Calculated properties

r²SCAN+rVV10 predicts that Na2AgGdBr6 [C2] has a heat of formation of -1.63 eV per atom. r²SCAN predicts that wurtz-stannite Li2CdSiS4 has a hydrogenic donor binding energy of 98.4 meV, an effective Bohr radius of a hydrogenic donor of 10.2 angstrom and a static permittivity ε_s in the screened Coulomb potential of a point charge of 7.3. RPA, on RPBE's structures gives the (001) surface of MgTiPt2 [P4/mmm] a RPA adsorption energy of OH of -1.55 eV, an O adsorption energy (RPA) of -1.65 eV and a RPA relative adsorption energy E_ad(O) − E_ad(OH) of -0.10 eV. r²SCAN gives Ca2Pd2Bi [Fdd2, orthorhombic] a V/N of 23.9 Å3/atom. r²SCAN predicts that a neutral Sc vacancy in Ba2Sc2O5 [Pbam] (Sc-rich) has a formation enthalpy of 10.99 eV. G0W0 with spin-orbit coupling gives Rb2Pb2Ge2O7 [P-3m1] a theoretical E_gap of 5.14 eV. r²SCAN+U predicts that Mn5V4O12 [C2/c, monoclinic] has a maximum local magnetic moment of 4.01 μB, a net magnetization of 0.15 T and an energetic preference for ferromagnetism over the lowest-lying alternative ordering of -21 meV per magnetic atom. r²SCAN+rVV10 gives the (310) surface of LaNi2In2 [C2/m, monoclinic] (spin-unpolarized) an E_surf of 1.15 J/m². r²SCAN gives Ir3Cu [R-3m] an rms Fermi velocity of 6.67 10⁵ m/s, an ω_p (E ∥ a) of 8.25 eV, an ω_p (E ∥ b) of 8.25 eV and a c-axis plasma frequency of 6.14 eV. r²SCAN gives the (31-1) surface of Hf2CuGe2 [C2/m, monoclinic] a WF of 4.31 eV. r²SCAN+rVV10 gives MgHfBr6 [P-31c, trigonal] a magnetic moment of 0.00 μB/atom. BEEF-vdW, on RPBE's structures gives the (103) surface of MoSi2-type Zr2Pd (slab: large) a H adsorption energy (BEEF-vdW) of -1.01 eV.